First-principles data

solid Ho(C5H5)3 (molecules joined by long bonds, space group P21/c, 8 formula units per primitive cell) was studied in rev-vdW-DF2, where its Ho-C bond length (avg.) equals 2.704 Å, its min. intermol. C-H dist. equals 2.43 Å, its smallest intermolecular H–H separation equals 2.05 Å, its smallest intermolecular C–C separation equals 3.22 Å and its min. intermol. Ho-C dist. equals 2.90 Å.